First-principles data

When neutral Ta on the Te site (Ta_Te) (site 1 of 3) in Mo3TaS5Te3 (Pm, no. 6) (24-atom cell, from the pure elements) is calculated with r2SCAN+rVV10 (remark: doubtful: it includes the strain energy of another functional's geometry), the energy of formation is 2.06 eV.

We ran PBE+D3 on a neutral Cu vacancy (V_Cu) in ZnCuBe4 (F-43m, no. 216) (48-atom cell, from the pure elements) (remark: doubtful: it includes the strain energy of another functional's geometry) and found that its energy of formation is 1.85 eV.